DFT results

[harmonic transition-state theory on optB88-vdW//rev-vdW-DF2] the reaction Ru(Me-amd)2(CO)2* → Ru(Me-amd)2(CO)* + CO* on Al-terminated RuAl(100) precovered with 1.9 CH3CH(CH2)CH3 per nm², 1.61 nm² cell, Me-amd: N,N'-dimethylacetamidinate (remark: the same calculation in rev-vdW-DF2 missed its lab check on clean surfaces' barriers; the saddle has no imaginary mode on a rigid slab; DFT didn't follow the whole path; may be too fast, as any rise to the separated fragments isn't counted): log10 of the rate constant of the forward reaction in s⁻¹ at 200 °C = 5.7, log10 of the rate constant of the forward reaction in s⁻¹ at 300 °C = 6.7, log10 of the rate constant of the forward reaction in s⁻¹ at 400 °C = 7.4, log10 γ (reaction probability per gas-phase collision with the surface, no blocking by the layer, 300 °C) = 0.0
[RPBE//rev-vdW-DF2] Al(CH3)I* dissociating to AlI* + CH3* on Al/Cu-terminated θ-CuAl2 (101) (remark: this method puts whole depositions too far uphill): reaction energy for separately adsorbed reactants and products = 0.02 eV
[LAK on r²SCAN geometries] a-In-Zn-O (cation ratio In:Zn = 1:3), Zn atom (bonded to 4 O; 3.39 Å from the defect) at an O vacancy holding one H (charge -1; as H on metal; the missing O was bonded to 2 In and 1 Zn; nearest metals Zn at 1.9 Å, In at 2.1 Å, In at 2.2 Å, Zn at 2.6 Å and Zn at 2.9 Å) (remark: such values missed their lab check; a learned potential made the glass; it may ionize in a larger cell; metals trap two of the electrons, and in HSE06 such forms are almost never as stable as charge +1): C_Q (e²qQ/h) of ⁶⁷Zn = 11.0 MHz
[PBEsol at r²SCAN's lattice] hafnium zirconate (HfZrO4) (No. 7), complex formed by a silicon dopant on a hafnium site and a lanthanum dopant on a zirconium site, polar orthorhombic phase, Hf and Zr in alternate (001) planes, charge -1, C1 symmetry: mean Si–O distance (defect Si to 4 O neighbours) = 1.693 Å
[r²SCAN on HSE06 geometries] o-hafnium dioxide (No. 29), complex formed by an aluminum dopant on a hafnium site and an aluminum dopant on a hafnium site, charge -1, spin 1/2, about C1 symmetry, nucleus: Hf with 7 O at 2.05 to 2.33 Å, 3.48 Å from the atom with the most spin (remark: this charge is never the stable one; the electron may be partly the host's own): net unpaired spin inside the atomic Voronoi polyhedron = -0.001 electrons
[rev-vdW-DF2] Co_6 on low-temperature (α) cristobalite SiO2(101), 4.9 Cl·nm⁻², lowest form found, unreacted with the surface (remark: the same calculation in r2SCAN+rVV10 missed its lab check; an atom lies within the surface; includes the cost of raising sunken adatoms to the surface; rests on an intact structure that is metastable against reacting with the surface): average adatom–adatom binding energy per atom of the cluster, isolated-adatom reference (positive = attractive) = 1.87 eV, binding energy of one atom to the rest of the adsorbed cluster, relative to an isolated adatom (positive if bound) = 3.44 eV
[r²SCAN] amorphous In-Ga-Zn oxide (In:Ga:Zn = 3:2:1), O atom (bonded to 4 In; 3.77 Å from the defect) at interstitial H (charge -1; as a hydroxyl; nearest metals In at 2.5 Å, In at 2.6 Å, Ga at 2.6 Å, In at 2.6 Å and In at 2.8 Å) (remark: such values missed their lab check; a learned potential made the glass; it may ionize in a larger cell; metals trap two of the electrons, and in HSE06 such forms are almost never as stable as charge +1): electric quadrupole coupling constant C_Q of the O-17 nucleus = 1.79 MHz, asymmetry ηQ of the quadrupole coupling tensor = 0.87
[r²SCAN+rVV10//rev-vdW-DF2] Ti(CH3)Cl* → TiCl* + CH3* on Si/Ti-terminated Ti5Si3(0001) (remark: the same calculation in rev-vdW-DF2 missed its lab check; run without spin, with rev-vdW-DF2's change with spin added; the program warned about an electronic state): intrinsic activation energy of the surface step, from the adsorbed reactant = 0.68 eV